Computed values

| Formula | Symmetry | System | Method | Remark | γ_surf [J/m²] |
|---|---|---|---|---|---|
| (110) ordered InAs0.5Sb0.5 surface | I-42d | d_slab = 6.7 Å | DFT-r2SCAN | - | 0.53 |
| Na3BrI2 | I4/mmm | (110) surface, 6.3 Å film | BLYP | doubtful: it includes the strain energy of another functional's geometry | 0.02 |
| (100) ordered GaAs0.5Sb0.5 surface | P2_1 | d_slab = 11.4 Å | DFT-PBEsol | - | 0.44 |
| LaPt4CuGa2 | R-3m | (11-20) surface, 6.4 Å film | BEEF-vdW | doubtful: it includes the strain energy of another functional's geometry | 1.16 |
| BaIn2Ga intermetallic | Amm2 | (010) slab, d_slab = 7.6 Å | DFT-r2SCAN | - | 0.52 |
| CdAs2 | P21/c | (001) surface, 8.2 Å film | PET-MAD-S 1.6 (machine-learned potential) | - | 0.51 |
| (100) ordered CuIn0.5Al0.5Se2 surface | I-42m | d_slab = 14.2 Å | DFT-PBEsol | - | 0.71 |
| (110) B2 ScIr surface | - | d_slab = 11.3 Å | PET-OMAD-S (machine-learned potential) | - | 2.00 |